aqueous [V(NH2OH)(H2O)5]³⁺, octahedral, triplet, ligand bound by 1 O on N, protonated at amine N; ligand, in any protonation state: hydroxylamine / B3LYP-D4/C-PCM with no outer waters / bond length from V to the ligand's O on N 1.882 Å / shortest vanadium–water bond length 2.044 Å / longest V–O(H2O) bond 2.074 Å
Si(001)-(2×1) reconstructed surface with no other adsorbates, reaction F* + H* → HF(g) (recombinative desorption) at neighbouring atoms of two dimers in one row (Si-F and Ge-H), 2.36 nm² cell / rev-vdW-DF2//r²SCAN+rVV10 (remark: r2SCAN+rVV10 missed its lab check on barriers; the reference surface relaxed to a lower form) / activation energy 2.07 eV / E(TS) − E(adsorbed products) 0.13 eV / overall barrier height including desorption, max(Ej − Ei) over all states i and later states j 2.07 eV
layered hexagonal (held flat) GaN with Sr on 8.33% of the cation sites and Si on 8.33% of the cation sites, stress-free, one quasi-random Ga40Sr4Si4N48 cell / HSE06 on r²SCAN+rVV10 geometries (remark: not checked against measurements) / relative energy (wurtzite phase = 0) 462.1 meV per formula unit
anatase titanium dioxide [I4_1/amd], N replacing O, net spin 1 μB at charge 0 and 0 μB at charge -1 / HISS (remark: one charge is never the lowest (negative U); such barriers missed their lab check, and real ones can be far lower) / height of the crossing point above the initial-state minimum in the configuration coordinate diagram, electron capture at q = 0 0.12 eV / non-radiative electron-capture barrier by Marcus theory, starting from charge state 0 0.12 eV
cubic MgZn3Se4 [P-43m], F replacing Se, an ordered alloy / r²SCAN with HSE06 band edges (remark: the host's gap may be too narrow; this method missed its lab check) / (+1/-1) defect level above the top of the valence band 2.21 eV / (+1/-1) defect level below the bottom of the conduction band 0.43 eV
atomic F overlayer on the mixed Si–Ti-terminated (210) facet of TiSi, axes b < c < a, 10.3 F atoms/nm² / rev-vdW-DF2 (remark: this method missed its lab check on pure metals; metastable, as a structure with a displaced host atom lies lower) / mean adsorption energy per F atom, F taken from gaseous HF minus ½ H2, negative if exothermic -1.08 eV
interstitial O in non-crystalline In-Ga oxide of metal ratio In:Ga = 3:1, at a site where it rests at charge 0 as a peroxide ion, with O bonded to In at 2.09 Å, In at 2.23 Å, and O bonded to In at 2.20 Å, In at 2.22 Å, Fermi level at the conduction band minimum, against ½O2 / DD-PBE0 (remark: a learned potential made the glass; not checked against measurements, and a related check on crystals missed; one site in one model) / defect formation energy, q = -2 -0.81 eV
SiO2 on the polar faces of 4H-SiC, C atom (bonded to 1 C at 1.66 Å and 3 Si at 1.91 to 1.94 Å; bonded to the added C; 6.4 Å into the 4H-SiC from the interface at the Si face (0001) of 4H-SiC) at C on Si's site (charge 0; 5.8 Å into the 4H-SiC from the interface at the Si face (0001) of 4H-SiC) in a stack / PBEsol ΔSCF on HSE06 geometries (remark: atoms' shifts narrowly missed their lab check; one small model of the interface) / C 1s XPS peak shift toward higher binding energy relative to the mean line inside defect-free 4H-SiC 0.59 eV / initial-state contribution to the C 1s core-level shift relative to the mean line position inside defect-free 4H-SiC 0.70 eV / final-state term of ΔBE(C 1s) vs. avg. BE inside defect-free 4H-SiC -0.11 eV